formula & case & theory & remark & shortest adsorbate–surface Si–Pd distance [Å] & shortest adsorbate–surface N–Pd distance [Å] & shortest adsorbate–surface H–Pd distance [Å] & largest Si-N bond length change, adsorbed minus free molecule [Å] & largest Si-H bond length change, adsorbed minus free molecule [Å] & largest C-N bond length change, adsorbed minus free molecule [Å] \\
\hline
TDMAS adsorption on bare Pd(111) & molecularly adsorbed at 0.95 per nm² & r2SCAN+rVV10 & partly dissociated, with a bond stretched by over 18%; at best metastable, as a reacted form is lower in r2SCAN+rVV10 & 2.31 & 2.08 & 1.93 & 0.316 & 0.080 & 0.023 \\